Crystal & Symmetry & System & Method & Remark & Result \\
\hline
orthorhombic BiY$_3$O$_4$Se$_2$ & Amm2 & - & r²SCAN+rVV10 & - & electron effective mass 0.91 m_e \\
hexagonal NiCa$_6$As$_2$ & P$\bar{6}$2m & point defect V$_{Ca}^{×}$ (11-fold site), supercell of 27 atoms & optB88-vdW & - & density of states within about 0.4 eV of the Fermi level 0.550 states/eV per atom; spin polarisation near the Fermi level -1.51 %; net spin moment of the cell 1.869 μB; largest spin moment on one atom 0.078 μB \\
orthorhombic VMo$_2$WSe$_8$ & Pmm2 & point defect Vac$_{Se}^{×}$ (next to 1 Mo and 2 V), pure-element reservoirs, 24-atom supercell & MS-PBEl & doubtful: it includes the strain energy of another functional's geometry & formation energy 2.1 eV \\
trigonal InBaTeO$_6$(11$\bar{2}$0) surface & P312 & 8.2 Å slab & DFT-HSE06 & - & density of states within about 0.2 eV of the Fermi level 0.471 states/eV per atom \\
orthorhombic Ga$_4$In$_8$Sb$_9$P$_3$ & Fmm2 & - & DFT-HSE06 & - & electron effective mass 0.03 m_e \\
tetragonal Cu$_8$Si & I4/mmm & - & DFT-PBEsol & - & density of states within about 0.2 eV of the Fermi level 0.291 states/eV per atom \\
In2BiO5 & C2/c & (100) surface, 10.3 Å film & DFT-r2SCAN & doubtful: the cell's symmetry or starting geometry may have kept it from a lower structure & density of states within about 0.2 eV of the Fermi level 0.330 states/eV per atom \\
orthorhombic Ga$_2$PtCa(0 1 0) surface & Cmcm & 15.1 Å slab & DFT-r2SCAN & - & work function 2.8 eV \\